Simulation summary

Within WC, HfN₂Zr (P6̄m2, no. 187) (uniaxial strain ∥ [11̄00]: +1%) is found to have a calculated band gap of 0.00 eV.
HfLi₂Se₆W (R3, no. 146) was studied in PET-MAD-S 1.6 (machine-learned potential), where its c11 equals 65.72 GPa, its c12 equals 25.47 GPa, its c13 equals 31.23 GPa, its c33 equals 84.71 GPa and its c44 equals -5.40 GPa.
Within DFT (PBEsol), Ca₃CdIn₃Pb (R3̄m, no. 166) (keeping the Ca₃La₃CdPb lattice) is found to have an average nearest-neighbour interatomic distance of 3.476 Å and a mean distance between the indium site and the 12 closest atoms of 3.538 Å.
Within LDA+U, CaO₆Ru₂Sr (Imm2, no. 44) is found to have a magnetic moment of 0.21 μ_B/atom.
Within rev-vdW-DF2, BePb4SSe4 (I4mm) (at 3 GPa) is found to have an average volume per atom of 25.1 Å³ per atom.
Within optB86b-vdW, a sheet of CrOBr (+3% biaxial strain in its plane) is found to have an ionisation energy of 5.57 eV.
MoSe₄Sn (P2/m, no. 10) was studied in DFT (PBE) (remark: doubtful: it includes the strain energy of another functional's geometry), where its ΔEf equals -0.29 eV/atom.
Within PET-MAD-S 1.6 (machine-learned potential), ZrTiO4 (Cm) (+2.4% biaxial strain in the (010) plane) is found to have a ΔE vs. the undeformed cell of 12.90 meV/atom and a mean biaxial stress (tension positive) of 6.124 GPa.
Within DFT (PBE), SnSi3O8 (C2) (on the lattice of GeSi3O8) is found to have an average electron effective mass of 0.72 mₑ.
Within DFT (PBEsol), Au₂CoInSn₂ (Immm, no. 71) is found to have a density of 11.58 g cm⁻³, an average nearest-neighbour interatomic distance of 2.737 Å, a length of lattice vector a of 3.191 Å, a unit cell dimension b of 4.335 Å, a length of lattice vector c of 16.69 Å and a mean distance between the cobalt site and the 8 closest atoms of 2.672 Å.
GeS₂Sn (Cm, no. 8) was studied in HSE06@PBE, where its calculated lowest direct bandgap equals 0.333 eV.
A two-dimensional (2D) nanosheet of Mo₂S₅Se₃W₂ (uniaxial strain of +2.4% in the sheet plane, transverse to the shortest primitive vector) was studied in DFT (PBEsol) (remark: doubtful), where its ionisation energy equals 5.38 eV.
Within r2SCAN meta-GGA, CuGaInO₄ (R3m, no. 160) is found to have an average volume per atom of 11.5 Å³ per atom.
Within PET-MAD-S 1.6 (machine-learned potential), Ge2Sn9C (P3m1) (remark: without LO-TO splitting) is found to have a highest-frequency Γ mode without LO–TO splitting of 549 1/cm.
Within PBE0, Ba2LuNbO6 (Fm-3m) is found to have a calculated lowest direct bandgap of 5.174 eV.
NiTi (R3̄m, no. 166) was studied in r2SCAN meta-GGA (remark: doubtful: it relaxed to a cell whose proportions differ from the given one's by over 8%), where its ΔEf equals -0.07 eV/atom. When NiTi (phase not stated) is measured, the formation enthalpy is -15.9 kcal/mol (298 K).